First-principles data

compound & symmetry & system & theory & remark & result \\
\hline
SiO2 on 4H-SiC(1-100) & - & added Si atom (bonded to 1 O at 1.65 Å and 3 Si at 2.23 to 2.25 Å; 0.2 Å into the amorphous SiO2 from the interface) at Si on C's site (charge 0; 0.2 Å into the amorphous SiO2 from the interface) in a stack & DFT-HSE06 & one small model of the interface & net charge on Si from ground-state IAO population analysis 0.37 e \\
substitutional silver on an tantalum site in a-Ni$_{50}$Ta$_{50}$ & - & average over sites & DFT-r2SCAN & a learned potential made the glass & net atomic charge of Ag from Bader analysis -0.64 e; V$_B$(Ag) 16.9 Å^3; magnetic moment of the silver atom, m(Ag) 0 Bohr magnetons; d$_{min}$(Ag–X), X = any neighbouring atom 2.50 angstrom \\
initially bare Si0.5Ge0.5(100), with buckled dimers (p(2×2)), after adsorbing 9.8 Br per nm² & - & removal of one surface atom as GeBr(g), 1.23 nm² cell & HSE06//r²SCAN+rVV10 & not checked against measurements; a rebuilt layer, which a real surface needn't reach; an upper bound; one random arrangement of the alloy & lowest-energy removal cost among the sites examined, any ligands taken off the surface 4.08 eV \\
Aurivillius-phase SrBi2Ta2O9 & Cmc21 & Ag on Bi's site & DFT-HSE06 & less sure for a partly filled d or f shell; the host's gap is unsure & charge-state transition level (+3/+2) referenced to the VBM 0.93 eV; charge-state transition level (+3/+2) under the CBM 2.83 eV; charge-state transition level (+2/0) referenced to the VBM 0.99 eV; charge-state transition level (+2/0) under the CBM 2.77 eV; charge-state transition level (0/−2) referenced to the VBM 1.41 eV; charge-state transition level (0/−2) under the CBM 2.34 eV \\
the gas-phase protolysis SiF2I2 + HI → SiFI3 + HF & - & - & transition-state theory with Eckart tunneling on PBE0-D3(BJ)//ωB97X-D3(BJ) & the same calculation in ωB97M-V missed its lab check on rates & log10 of the high-pressure-limit rate constant (cm³ molecule⁻¹ s⁻¹) at 100 °C -36.0; log10 of the high-pressure-limit rate constant (cm³ molecule⁻¹ s⁻¹) at 200 °C -31.3; log10 of the high-pressure-limit rate constant (cm³ molecule⁻¹ s⁻¹) at 300 °C -28.3; log10 of the high-pressure-limit rate constant (cm³ molecule⁻¹ s⁻¹) at 400 °C -26.1 \\
hexagonal gallium mononitride & - & cadmium–manganese defect pair (Cd$_\text{Ga}$–Mn$_\text{Ga}$), charge -1, spin 2, about Cs symmetry, nucleus: Ga with 4 N at 1.91 to 1.95 Å, 3.21 Å from the atom with the most spin, mean of 2 alike & PBEsol on HSE06 geometries & the isotropic part lacks core polarization & gallium-69 contact hyperfine constant 14.2 MHz; ⁶⁹Ga anisotropic hyperfine parameter b (A∥ = a + 2b) 0.84 MHz \\
amorphous In-Ga-Zn oxide (In:Ga:Zn = 3:1:1) & - & In atom (bonded to 5 O; 3.37 Å from the defect) at an O vacancy (charge +2; the missing O was bonded to 3 In and 1 Zn; nearest metals In at 2.5 Å, In at 2.6 Å, Zn at 2.7 Å, In at 2.9 Å and In at 3.4 Å) & DFT-r2SCAN & such values missed their lab check, which had only other elements; a learned potential made the glass & ¹¹⁵In NQCC (C_Q) -230 MHz; quadrupolar asymmetry 0.49 \\
YAl3N4 & Cm & Bi on Y's site, an ordered alloy & DD-RSH-CAM & - & FWHM at 300 K of the luminescence from hole capture by a centre of charge +1 0.57 eV \\
orthorhombic hafnium dioxide & Pca2$_1$, orthorhombic & carbon–silicon defect pair (C$_\text{O}$–Si$_\text{Hf}$), charge -1, spin 1/2, on the O site with 4 Hf at a mean 2.18 Å, about C1 symmetry, nucleus: Si with 3 O at 1.68 to 1.74 Å and 1 C at 1.86 Å, part of the defect, 1.86 Å from the atom with the most spin & PBEsol on HSE06 geometries & this charge is never the stable one; the electron may be partly the host's own; the isotropic part lacks core polarization & isotropic hyperfine interaction with the ²⁹Si nucleus 40.7 MHz; A$_{dip}$(²⁹Si) (A∥ = A$_{iso}$ + 2A_dip) -1.00 MHz \\
the aqueous cleavage of the In-O bond of In(OH)2(H2O)-OSn(OH)3 (a cluster model of an oxide of In, Ga, Zn or Sn, such as IGZO or ITO) by HF & - & 3 further explicit waters, etchant at 1 mol/L, a path on which the metal first binds the new group & r²SCAN-D4/SMD//B3LYP-D4 & this method missed its lab check; includes the metal's uptake of water; the metal may hold too few waters; forms with a further bridge, which can be much lower, were left out & relative Gibbs energy of the pre-reactive complex (25 °C, separated reactants as zero) -110.0 kJ/mol; ΔG(separated reactants → TS1) for In-F formation with 2 H transfers at 25 °C -85.8 kJ/mol; G(intermediate) − G(separated reactants) at 25 °C (bond intact, new non-aqua ligand on the metal) -130.9 kJ/mol; G$_{rel}$(TS2) at 25 °C (In–O bond rupture, isolated reactants = 0) -86.0 kJ/mol \\
germanium-I & - & carbon interstitial (C$_\text{i}$), at the measured lattice, charge +1, spin 1/2, about C2v symmetry, nucleus: Ge with 1 C at 1.95 Å and 3 Ge at 2.43 to 2.55 Å, 1.95 Å from the atom with the most spin, mean of 2 alike & DD-PBE0 on HSE06 geometries & - & N↑ − N↓ in the atom's Voronoi cell 0.002 electrons \\
rhombohedral barium titanium oxide & - & substitutional gold impurity at the barium site (Au$_\text{Ba}$) & r²SCAN with HSE06 band edges & this method missed its lab check & lowest stable charge state q -1 e \\
one W adatom at the triangular-microfaceted B step of the Pd(111) surface & - & - & RPBE & the same calculation in r2SCAN+rVV10 missed its lab check on barriers; the adatom is metastable, as it's lower once it enters or rearranges the surface; it may sink or react before it hops; the slab's magnetism may be an artefact & E$_a$ for hopping along the step foot 0.146 eV \\
gaseous SiCl3(acac) & - & name: (acetylacetonato)trichlorosilane & binary-encounter-Bethe (BEB) theory on G0W0 levels//ωB97X-D3(BJ) & not checked against measurements & Maxwellian-averaged ionization rate coefficient at an electron temperature of 2 eV 5.7e-16 m³/s; Maxwellian-averaged ionization rate coefficient at an electron temperature of 3 eV 5.1e-15 m³/s; Maxwellian-averaged ionization rate coefficient at an electron temperature of 5 eV 3.5e-14 m³/s; Maxwellian-averaged ionization rate coefficient at an electron temperature of 10 eV 1.9e-13 m³/s \\
zinc-blende GaAs & F-43m & Ga on As's site next to interstitial H, charge -1, Cs symmetry, atom: the defect's H, with 2 Ga as neighbours & DFT-r2SCAN & the cell may be too small & Einstein wavenumber ν̃_E in the stiffest direction with the remaining atoms held fixed 1890 cm⁻¹; Einstein-oscillator wavenumber ν̃_E for one atom vibrating along its second-stiffest axis in an otherwise rigid lattice 914 cm⁻¹; lowest principal Einstein frequency of the atom with the rest of the lattice held fixed 382 cm⁻¹ \\
cubic platinum dialuminide & Fm$\bar{3}$m, cubic & fluorite phase, relaxed tensile test along [111], constant confining pressure of 8 GPa, σ and ε referenced to the hydrostatically compressed crystal & DFT-r2SCAN & past the first instability in r2SCAN & ΔV/V$_0$ at 37.5% tensile strain 8.5 % \\
clean (100) surface of CaO & - & ligand transfer O* + CCl4 → O-CCl3* + Cl*, which hands Cl to a top Ca atom (originally bonded to 5 O), lateral cell area of 1.37 nm² & r²SCAN+rVV10 & - & ZPVE correction to ΔE$_{rxn}$ (product relative to separated reactants) 0.04 eV \\
Ga vacancy with added 2 H near the interface of pseudomorphic Al0.25Ga0.75N on GaN(0001) & - & 4.2 Å into the Al0.25Ga0.75N from interface 1, the Ga face, (0001), of GaN against Al0.25Ga0.75N & DFT-r2SCAN & one site in one model; not checked against measurements & passivation energy gain relative to 2 free H atoms (positive = bound), for charge 0 both with and without the added atoms 9.32 eV; passivation energy gain relative to 2 free H atoms (positive = bound), for charge -1 both with and without the added atoms 9.55 eV; binding energy w.r.t. 2 gas-phase H atoms (positive when bound), mid-gap Fermi level of GaN 9.55 eV; E$_b$ relative to 2 isolated H atoms (E$_b$ > 0 if bound), E$_F$ at the conduction band minimum of GaN 7.82 eV \\
HfZrO4 & Pc & Al on Zr's site next to W on Hf's site, polar orthorhombic phase, Hf and Zr in alternate (001) planes, charge -1, spin 1, about C1 symmetry, nucleus: Hf with 7 O at 2.05 to 2.25 Å, 3.53 Å from the atom with the most spin & DD-PBE0 on HSE06 geometries & - & N↑ − N↓ in the atom's Voronoi cell 0.003 electrons \\
single nickel adatom at an A-type step, with its square microfacet, on Re(0001) & - & - & DFT-PBEsol & - & adatom energy at the step bottom relative to the terrace -0.976 eV \\
GeH$_4$ adsorbed on fluorinated rutile SnO$_2$(110) with 4.7 terminal and 4.7 bridging F per nm² & - & coverage 0.78 per nm², reacted: split into GeH2 (on F) and H2 (unbound), 2 Ge-H bonds opened and 1 H-H bond formed & rev-vdW-DF2//r²SCAN+rVV10 & not checked against measurements; electrons probably enter the slab's conduction band, so it's sensitive to the cell and method; depends on the slab's thickness; other products may be lower & reactive adsorption energy relative to the gas-phase molecule (negative = exothermic) -1.36 eV \\
short-circuited SrMoO$_3$(001)/wurtzite GaN(0001)/SrMoO$_3$(001) capacitor with MoO$_2$-terminated electrodes & - & cubic-phase perovskite SrMoO$_3$ strained onto a film of 8 cation planes, atomically abrupt contacts, single-domain state & RPBE on r²SCAN+rVV10 geometries & the same calculation in HSE06 missed its lab check; a band edge is near the Fermi level in r2SCAN+rVV10, so carriers may spill into the film; in GaN, electron barriers came out too high and hole barriers too low & Schottky barrier for electrons Φ$_{Bn}$ (P away from the contact) 1.28 eV; electron Schottky barrier height with polarization pointing toward the interface 0.15 eV; hole barrier height for polarization directed away from the interface 0.76 eV; p-type SBH (polarization into the interface) 1.88 eV \\
hexagonal Ta$_5$N$_6$ & P6$_3$/mcm, hexagonal & F bound to the Ta vacancy, most stable of the nonequivalent Ta vacancy sites, F with 2 Ta and 4 N neighbors, including vacancy formation, F and Ta chemical potentials set by F$_2$ gas and pure Ta & DFT-r2SCAN & not checked against measurements; the real crystal is probably full of vacancies, unlike this ideal one; a site further from the vacancy may bind it more & solution energy E$_{sol}$ excluding zero-point energy -0.57 eV; heat of solution with zero-point correction -0.52 eV \\
decomposition of surface-bound SiHCl$_3$ to surface-bound SiCl$_3$ and H on Si-terminated MnP-type RhSi(011) (b < a < c) bearing a F precoverage of 10.1 per nm² & - & simulation cell of 1.58 nm² in the surface plane & RPBE//rev-vdW-DF2 & the surface itself rearranges; the layer rearranges into a lower form than its reference; the layer has a lower arrangement that the search missed; counts from the reactant's rearranged layer; the top may be too high, as its layer is in a higher form than the reactant's; may include a further rebuilding of the surface; the reactant is unbound in this method, so this means little & intrinsic activation energy of the surface step, from the adsorbed reactant 1.16 eV \\